diamond cubic Si in Fd-3m, interstitial N, charge 0, spin 1/2, about Cs symmetry, nucleus: Si with 1 N at 1.78 Å and 4 Si at 2.33 to 2.65 Å, 2.65 Å from the atom with the most spin
functional: DD-PBE0 on HSE06 geometries
net spin within the atom's Voronoi cell: 0.026 electrons